Calculations on ZrLaF7 (space group P21) with r2SCAN (remark: signs depend on the cell's orientation) yield a second-harmonic coefficient (d22) of -0.12 pm/V, a second-harmonic coefficient (d14) of 0.05 pm/V, a second-harmonic coefficient (d16) of 0.05 pm/V and a second-harmonic coefficient (d23) of 0.02 pm/V.

Calculations on WCu2Te4 (space group I-42m) with r2SCAN (remark: signs depend on the cell's orientation) yield a second-harmonic coefficient (d14) of 133 pm/V.

With r2SCAN, we obtain for LBO (LiB3O5) (space group Pna21) (remark: signs depend on the cell's orientation) a second-harmonic coefficient (d32) of -0.87 pm/V, a second-harmonic coefficient (d31) of 0.67 pm/V and a second-harmonic coefficient (d33) of 0.08 pm/V.

With r2SCAN, we obtain for Ge3PO4F3 (space group R3) (remark: signs depend on the cell's orientation) a second-harmonic coefficient (d33) of -0.72 pm/V, a second-harmonic coefficient (d11) of -0.56 pm/V, a second-harmonic coefficient (d31) of 0.30 pm/V and a second-harmonic coefficient (d22) of -0.01 pm/V.

Calculations on LiNa2K3TeO6 (space group Cc) with r2SCAN (remark: signs depend on the cell's orientation) yield a second-harmonic coefficient (d11) of 0.63 pm/V, a second-harmonic coefficient (d13) of 0.18 pm/V, a second-harmonic coefficient (d33) of -0.10 pm/V, a second-harmonic coefficient (d31) of -0.04 pm/V, a second-harmonic coefficient (d12) of -0.02 pm/V and a second-harmonic coefficient (d32) of 0.01 pm/V.

Calculations on VAg3S4 (space group P-43m) with r2SCAN (remark: signs depend on the cell's orientation) yield a second-harmonic coefficient (d14) of 2.26 pm/V.

With r2SCAN, we obtain for WO2(SeO3) (space group Cc) (remark: signs depend on the cell's orientation) a second-harmonic coefficient (d11) of -17.6 pm/V, a second-harmonic coefficient (d13) of -9.06 pm/V, a second-harmonic coefficient (d33) of 1.76 pm/V, a second-harmonic coefficient (d31) of -1.43 pm/V, a second-harmonic coefficient (d12) of -0.76 pm/V and a second-harmonic coefficient (d32) of -0.42 pm/V.

With r2SCAN, we obtain for Ge2B2O5 (space group P1) (remark: signs depend on the cell's orientation) a second-harmonic coefficient (d14) of 0.74 pm/V, a second-harmonic coefficient (d31) of 0.65 pm/V, a second-harmonic coefficient (d23) of -0.12 pm/V and a second-harmonic coefficient (d32) of 0.07 pm/V.

Calculations on MgGa2TiO6 (space group R3) with r2SCAN (remark: signs depend on the cell's orientation) yield a second-harmonic coefficient (d11) of 6.14 pm/V, a second-harmonic coefficient (d33) of 1.48 pm/V, a second-harmonic coefficient (d22) of 0.72 pm/V and a second-harmonic coefficient (d31) of -0.26 pm/V.

Calculations on GaPOS3 (space group P1) with r2SCAN (remark: signs depend on the cell's orientation) yield a second-harmonic coefficient (d14) of 11.9 pm/V, a second-harmonic coefficient (d22) of 10.9 pm/V, a second-harmonic coefficient (d23) of 6.54 pm/V, a second-harmonic coefficient (d32) of -6.38 pm/V, a second-harmonic coefficient (d12) of -4.80 pm/V and a second-harmonic coefficient (d31) of 4.74 pm/V.

Calculations on LiNH11B3 (space group Cc) with r2SCAN (remark: signs depend on the cell's orientation) yield a second-harmonic coefficient (d31) of 0.22 pm/V, a second-harmonic coefficient (d32) of 0.11 pm/V, a second-harmonic coefficient (d11) of -0.10 pm/V, a second-harmonic coefficient (d33) of 0.10 pm/V, a second-harmonic coefficient (d12) of -0.07 pm/V and a second-harmonic coefficient (d13) of -0.04 pm/V.

Calculations on BaLaAlO4 (space group P212121) with r2SCAN (remark: signs depend on the cell's orientation) yield a second-harmonic coefficient (d14) of -0.94 pm/V.

With r2SCAN, we obtain for LaAl3B4O12 (space group R32) (remark: signs depend on the cell's orientation) a second-harmonic coefficient (d11) of 1.68 pm/V.

With r2SCAN, we obtain for CdHg2MgS4 (space group I-42m) (remark: signs depend on the cell's orientation) a second-harmonic coefficient (d14) of 27.1 pm/V.

With r2SCAN, we obtain for In2Se3 (space group I41md) (remark: signs depend on the cell's orientation) a second-harmonic coefficient (d33) of 12.4 pm/V and a second-harmonic coefficient (d31) of -3.29 pm/V.

With r2SCAN, we obtain for CAs2O5 (space group P1) (remark: signs depend on the cell's orientation) a second-harmonic coefficient (d13) of -0.93 pm/V, a second-harmonic coefficient (d14) of 0.82 pm/V, a second-harmonic coefficient (d33) of 0.33 pm/V and a second-harmonic coefficient (d23) of 0.05 pm/V.